Calculated properties

Na dissolved in AlOs (#221) (rich limits from the elemental reference phases or the onset of spontaneous vacancy formation, neglecting secondary compound phases) was studied in optB86b-vdW on r2SCAN geometries (remark: the same calculation in r2SCAN missed its lab check; this route is in doubt), where its equilibrium Ea for Os-vacancy-assisted diffusion from the ground-state site, Os-rich equals 3.86 eV, its equilibrium activation energy Q for diffusion via Al vacancies in the Os-rich limit, measured from its lowest-energy site equals 6.63 eV, its equilibrium activation energy Q for diffusion via Os vacancies in the Al-rich limit, measured from its lowest-energy site equals 3.12 eV and its equilibrium Ea for Al-vacancy-assisted diffusion from the ground-state site, Al-rich equals 8.84 eV.